Simulation summary

Task: estimate the r2SCAN+U result for orthorhombic Nd3MoO7 in P2_12_12_1, #19.
Answer: shear modulus G 62.9 GPa, E 161 GPa, Poisson ratio 0.28, volumetric mass density 6.75 g cm⁻³, incompressibility K 113 GPa and universal anisotropic index 0.57

Q: What does DFT (r2SCAN) give for half-Heusler YNiBi?
A: The average Bader charge of Y is 1.61 e, the average Bader charge of Ni is -0.82 e and the average Bader charge of Bi is -0.80 e.

Task: estimate the r2SCAN+U result for triclinic Bi17W3O34 in P1, #1.
Answer: average Bader charge of Bi 1.91 e, average Bader charge of W 3.13 e and average Bader charge of O -1.23 e

Q: What does DFT (r2SCAN) give for rhombohedral Ti5Al2C2N in R-3m, #166?
A: The 450 nm reflectance is 50 %, the 550 nm reflectance is 50 %, the 633 nm reflectance is 48 % and the 650 nm reflectance is 48 %.